According to PBEsol on r2SCAN+rVV10 geometries, a freestanding ZrO2 membrane with (-111) faces and 6 cation layers, derived from the monoclinic P21/c polymorph (bare, doped with 1 Ge for Zr per 44 Å² cell, dopants in the second cation layer) (remark: the same calculation in r2SCAN+rVV10 missed its lab check) has a segregation energy from the film's middle (negative if favorable) of -0.042 eV per Ge.
According to PBEsol on r2SCAN+rVV10 geometries, a Pca2_1 Hf0.5Zr0.5O2 (001) slab in vacuum (6 cation layers) (polar axis c, Hf and Zr in alternate planes, 1×2 cell, with 2 × (OH⁻ added on the positive face and H⁺ added on the negative face), doped with 1 Ge for Hf per 53 Å² cell, dopants in the outermost cation layer at the polarization's positive face) (remark: the same calculation in r2SCAN+rVV10 missed its lab check) has a segregation energy from the film's middle (negative if favorable) of -1.064 eV per Ge.